DFT results

When GaBi3Se2Te4 (space group Imm2) is calculated with DFT (r2SCAN), the density of states within about 0.2 eV of the Fermi energy is 0.490 states/eV per atom.

When Ti$_2$YLaO$_6$ (space group P4/mmm) (same cell size and shape as LaYSc$_2$O$_6$) is calculated with PBEsol+DMFT, the calculated E$_g$ is 0.00 eV.

When Al$_4$Ga$_2$AuLa (space group P4/mmm) is calculated with PBEsol+D3, the atomic volume is 18.8 Å3/atom.

When Ga$_2$Ir$_2$Ge (space group P$\bar{3}$m1) is calculated with RPA@r2SCAN, the enthalpy of formation is -0.32 eV per atom.

We ran DD-RSH-CAM on Ga4AlAsN6 (space group R3) and found that its calculated E$_g$ is 1.77 eV.

We ran DFT (PBEsol) on HgSn$_4$Se$_5$ (space group I4/m) and found that its density of states within about 0.2 eV of the Fermi energy is 0.290 states/eV per atom.

When MoTaSnS$_6$ (space group P3m1) is calculated with MS-B86bl (remark: doubtful: it includes the strain energy of another functional's geometry), the enthalpy of formation is -0.48 eV per atom.

When Gd$_2$CN$_2$O$_2$ (space group P$\bar{3}$m1) is calculated with optB86b-vdW+U+SOC, the calculated E$_g$ is 3.67 eV.